With optB88-vdW, we obtain for a Ge substitutional on Mn (GeMn) (4-fold site) in CuMn5S8 (I-4m2, #119) (1/10 substitution) (remark: doubtful: it includes the strain energy of another functional's geometry) a substitution energy of 1.29 eV.

Calculations on a Sb substitutional on Se (SbSe) (site 1 of 4) in HfSn3Se8 (P-1, #2) (1/16 substitution) with HSE06+D3(BJ) (remark: doubtful: it includes the strain energy of another functional's geometry) yield a substitution energy of 2.29 eV.

Calculations on a Mn substitutional on Au (MnAu) in fluorite-type AuIn2 (1/8 substitution) with DFT (LDA) (remark: doubtful: a missing or small moment may come from starting with too little spin, or none) yield a substitution energy of 2.03 eV.

Calculations on Sn substituting for Si (next to 2 Fe and 7 Zr) in Zr3Fe2Si3 (Cmcm) (1 in 18) with r2SCAN+SOC (remark: doubtful: it includes the strain energy of another functional's geometry) yield a substitution energy of 1.22 eV.

With DFT-r2SCAN, we obtain for a Sb substitutional on Ge (SbGe) (site 7 of 9) in Sn2Ge9Si (P3m1, #156) (1/36 substitution) (remark: doubtful) a substitution energy of 0.55 eV.

Calculations on a Sb substitutional on Ge (SbGe) (site 2 of 3) in ordered Sn0.375Ge0.625 (Fmm2, #42) (1/20 substitution) with DFT-PBEsol yield a substitution energy of 0.31 eV.

With DFT-PBEsol, we obtain for a Cd substitutional on Au (CdAu) in Rb4Au2SbBi (Amm2, #38) (1/8 substitution) (remark: doubtful) a substitution energy of 0.79 eV.

With DFT-r2SCAN, we obtain for a Zr substitutional on Pu (ZrPu) in fcc PuH2 (1/8 substitution) (remark: not the ground state) a substitution energy of -0.08 eV.

With optB86b-vdW, we obtain for an I substitutional on Se (ISe) (site 2 of 3) in Mg2CdSe3 (Cc, #9) (1/18 substitution) (remark: doubtful: it includes the strain energy of another functional's geometry) a substitution energy of 1.33 eV.

Calculations on an Au substitutional on P (AuP) (site 4 of 4) in monoclinic ZnP2 (1/16 substitution) with DFT-PBEsol yield a substitution energy of 1.63 eV.

Calculations on a Co substitutional on Ni (CoNi) in YNiIn2 (Cmcm, #63) (1/8 substitution) with DFT-PBEsol yield a substitution energy of 0.59 eV.

Calculations on a Cu substitutional on Ag (CuAg) in trigonal silver fulminate (AgNCO) (1/6 substitution) with DFT (LDA) (remark: doubtful: it includes the strain energy of another functional's geometry) yield a substitution energy of -0.40 eV.

With DFT-HSE06, we obtain for Bi substituting for Te in Cu2ZnSiS2Te2 (Fmm2) (1 in 8) a substitution energy of 1.54 eV.

With DFT (LDA), we obtain for a Sn substitutional on Mg (SnMg) in Mg6Si2N (Fm-3m, #225) (1/48 substitution) (remark: doubtful: it includes the strain energy of another functional's geometry) a substitution energy of 0.87 eV.

With DFT-r2SCAN, we obtain for a Ta substitutional on Sc (TaSc) in ScCo3B2 (P6/mmm, #191) (1/6 substitution) a substitution energy of 0.80 eV.

Calculations on a B substitutional on C (BC) (site 2 of 2) in TiMoC (R3m, #160) (1/8 substitution) with MS-PBEl (remark: doubtful: it includes the strain energy of another functional's geometry) yield a substitution energy of 0.61 eV.

With DFT-r2SCAN, we obtain for Sb substituting for Mg (site 3 of 3) in Mg3Cd2Zn3S8 (Pm) (1 in 6) a substitution energy of 4.97 eV.

With DFT-HSE06, we obtain for a W substitutional on Bi (WBi) in Bi2Ge3O9 (P6_3/m, #176) (1/4 substitution) a substitution energy of 2.24 eV.

Calculations on a Ge substitutional on Si (GeSi) (next to 5 Hf, 3 Pd and 1 Si) in Hf2PdSi2 (C2/m, #12) (1/12 substitution) with DFT-PBEsol yield a substitution energy of 0.56 eV.

Calculations on a Zr substitutional on Ta (ZrTa) in Ta2W2MoN5 (P-6m2, #187) (1/8 substitution) with DFT-PBEsol (remark: doubtful: the cells may differ in a second way, such as a distortion that only some of them made, so their differences needn't come from the stated change) yield a substitution energy of -0.92 eV.

With DFT-PBEsol, we obtain for S substituting for F (site 4 of 5) in NaZr2VF11 (C2/m) (1 in 22) a substitution energy of 3.84 eV.

Calculations on a F substitutional on O (FO) (site 4 of 4) in SrCaSn2O6 (Pmn2_1, #31) (1/24 substitution) with WC (remark: doubtful: it includes the strain energy of another functional's geometry) yield a substitution energy of -0.56 eV.

Calculations on a Cl substitutional on Te (ClTe) (3-fold site) in In3Te4 (R-3m, #166) (1/16 substitution) with HSE06+D3(BJ) (remark: doubtful) yield a substitution energy of -0.92 eV.

Calculations on a Ca substitutional on Tm (CaTm) in cubic Laves phase TmIr2 (1/8 substitution) with DFT-PBEsol yield a substitution energy of 0.72 eV.